[DD-RSH-CAM] PdSO₄ (palladium(II) sulfate) [C2/c, no. 15]: computed smallest direct gap = 5.290 eV
[DFT-HSE06] Ni₂Ir₂V [C2/m, no. 12]: bulk modulus = 297 GPa